Computed values

At the r2SCAN+rVV10 level, W(NtBu)2(NMe2)2 adsorbed on α-quartz SiO2(0001) with 9.7 geminal silanols per nm² (coverage 0.70 per nm², intact) (remark: this method missed its lab check; at best metastable, as a reacted form is lower in r2SCAN+rVV10) shows an adsorbate binding energy Eb (more negative = stronger binding) of -0.88 eV.